1. InGa3NP2As in Pmm2, -1.5% biaxial strain in the (001) plane: MACE-MPA-0 (machine-learned potential) volume per atom 19.8 Å3/atom
2. WNi3 in I4/mmm: HSE volume per atom 11.5 Å3/atom
3. InAl3N2As2 in P3m1: HSE12 volume per atom 17.2 Å3/atom
4. ordered Pt2Ge0.5Si0.5 in P4/mmm: MS0 volume per atom 15.6 Å3/atom